- tetragonal MnMg2LiO4 in I-4m2: HSE06 calculated energy gap for one spin direction 4.86 eV
- rhombohedral HfSc2N2 in R-3m: r²SCAN ρλ product along the least favorable axis 40.3 ×10⁻¹⁶ Ω m²